Computed values

Calculations on Y2CoTiO6 (space group P21/c) (at 300 K) with r2SCAN+U yield an intragranular κ_lat along the a axis (grain size 100 nm) of 3.4 W/m-K, an intragrain lattice thermal conductivity along b for a grain size of 100 nm of 3.3 W/m-K and a lattice thermal conductivity along the c axis within a single 100 nm grain of 3.1 W/m-K.